Simulation summary

| Crystal | Symmetry | System | Theory | Remark | Result |
|---|---|---|---|---|---|
| Ti2WIn | P4/mmm | +3% uniaxial strain along [110], other dimensions held | hybrid DFT (HSE06) | without LO-TO splitting | highest optical phonon frequency at Γ 304 cm-1 |
| orthorhombic C2GeSi5 | Pmm2 | +2.4% uniaxial strain along [100] | hybrid DFT (HSE06) | without LO-TO splitting | highest optical phonon frequency at Γ 681 cm-1 |
| VNi6Bi | P4/mmm | -3% biaxial strain in the (001) plane, other dimensions held | SevenNet-0 (machine-learned potential) | - | lowest zone-center optical phonon frequency (negative if imaginary) 84.51 cm-1 |
| orthorhombic Al3As2N | Cmc2_1 | - | DFT-PBEsol | - | ΔH_f -0.67 eV per atom |
| Cu2TeI6 | R-3 | - | rVV10 | - | C44 5.52 GPa; highest phonon frequency at q = 0 for the cell used in the calculation 173.6 cm-1; isotropic Poisson ratio (VRH) 0.312 |
| 1T-HfS2 | - | - | PET-MAD-S 1.6+D3(BJ) (machine-learned potential) | - | mean phonon thermal conductivity κ_ph at a temperature of 300 K 11.63 W/m·K; 300 K lattice thermal conductivity (LTC) transverse to the c axis 16.44 W/m·K; c-axis lattice thermal conductivity at 300 K 2.004 W/m·K; mean phonon thermal conductivity κ_ph at 300 K, excluding phonon-isotope scattering 11.73 W/m·K |
| rhombohedral AsLa2Sb | R-3m | - | HISS | - | computed bandgap energy 0.00 eV |
| monoclinic MoO8WY2 | C2 | - | HSE03 | doubtful: the cell and its end members may not have kept one structure | alloy formation enthalpy from the C2/c parent compounds YWO4 and YMoO4 -46.26 meV per atom |